{"compound": "Hf2NbN3", "space_group": "R3m", "method": "DFT-r2SCAN", "net spin moment [μ_B/atom]": 0.00}
{"compound": "tetragonal CuInTe2", "space_group": "I-42d", "method": "DFT-HSE06", "net spin moment [μ_B/atom]": 0.00}
{"compound": "tetragonal SrN2", "space_group": "I4/mmm", "method": "rev-vdW-DF2", "net spin moment [μ_B/atom]": 0.00}
{"compound": "InSb(P2O7)2", "space_group": "Pna21", "method": "r2SCAN+rVV10", "net spin moment [μ_B/atom]": 0.00}
{"compound": "Th2CN", "space_group": "I41/amd", "method": "DFT-r2SCAN", "net spin moment [μ_B/atom]": 0.00}
{"compound": "tetragonal ScNbO4", "space_group": "I41/amd", "method": "DFT-r2SCAN", "net spin moment [μ_B/atom]": 0.00}
{"compound": "tetragonal ordered K0.5Na0.5TlSe2", "space_group": "I422", "method": "r2SCAN+rVV10", "net spin moment [μ_B/atom]": 0.00}
{"compound": "cubic AuAsTe", "space_group": "P213", "method": "r2SCAN+rVV10", "net spin moment [μ_B/atom]": 0.00}
{"compound": "Sr2La2N3H", "space_group": "R-3m", "method": "DFT-HSE06", "net spin moment [μ_B/atom]": 0.00}
{"compound": "Pt3Ga2Al3Si", "space_group": "I-4m2", "method": "DFT-r2SCAN", "net spin moment [μ_B/atom]": 0.00}
{"compound": "γ'-MoC", "space_group": "P63/mmc", "method": "DFT-r2SCAN", "net spin moment [μ_B/atom]": 0.00}
{"compound": "tetragonal K2LiOCl", "space_group": "P4/mmm", "method": "r2SCAN+rVV10", "net spin moment [μ_B/atom]": 0.00}
{"compound": "tetragonal ordered NaMg0.5Hg0.5Sn", "space_group": "P4/mmm", "method": "r2SCAN+rVV10", "net spin moment [μ_B/atom]": 0.00}
{"compound": "tetragonal MgBi", "space_group": "P4/nmm", "method": "DFT-r2SCAN", "net spin moment [μ_B/atom]": 0.00}
{"compound": "Tl2BaW2O8", "space_group": "R-3m", "method": "DFT-r2SCAN", "net spin moment [μ_B/atom]": 0.00}
{"compound": "CaLaN2H", "space_group": "P63mc", "method": "DFT-PBEsol", "net spin moment [μ_B/atom]": 0.00}
{"compound": "monoclinic Sc5Pt2", "space_group": "C2/c", "method": "DFT-r2SCAN", "net spin moment [μ_B/atom]": 0.00}
{"compound": "orthorhombic GaTeI", "space_group": "Pnnm", "method": "r2SCAN+D4", "net spin moment [μ_B/atom]": 0.00}
{"compound": "Ra3Pd2Ag3Tl", "space_group": "P-62m", "method": "DFT-r2SCAN", "net spin moment [μ_B/atom]": 0.00}
{"compound": "tetragonal BiPtI", "space_group": "P4/nmm", "method": "r2SCAN+D4", "net spin moment [μ_B/atom]": 0.00}
{"compound": "scrutinyite (PbO2)", "method": "DFT-r2SCAN", "net spin moment [μ_B/atom]": 0.00}
{"compound": "monoclinic PbGe2Se3", "space_group": "Cc", "method": "r2SCAN+rVV10", "net spin moment [μ_B/atom]": 0.00}
{"compound": "perovskite PrScO3", "method": "DFT-r2SCAN", "remark": "4f moments left out", "net spin moment [μ_B/atom]": 0.00}
{"compound": "orthorhombic Li2SrMg2P", "space_group": "Cmcm", "method": "DFT-r2SCAN", "net spin moment [μ_B/atom]": 0.00}